Computed values

crystal & symmetry & system & functional & remark & bond length H-S (at the defect) [Å] & net spin moment [μB] \\
\hline
2H-MoS2 & P63/mmc & Ti on Mo's site next to interstitial H, 2H polytype, at the measured lattice, charge -1, Cs symmetry & r2SCAN & the structure may be metastable in r2SCAN & 1.355 & 0 \\